## PdBi intermetallic [P6_3/mmc]
r²SCAN + Boltzmann transport with electron-phonon scattering results
remark: this method missed its lab check on Hall coefficients for a constant mean free path
low-field ordinary Hall constant at 295 K for a field applied along the a direction (positive if hole-like): -1.21 ×10⁻¹⁰ m³/C
initial slope dρ_H/dB of the ordinary Hall resistivity at 295 K for B ∥ c (negative if electron-like): -1.83 ×10⁻¹⁰ m³/C
direction-averaged ordinary low-field Hall coefficient RH at 295 K (negative for electrons): -1.42 ×10⁻¹⁰ m³/C
phonon-limited Hall mobility at 295 K from direction-averaged transport coefficients: 13 cm2/V·s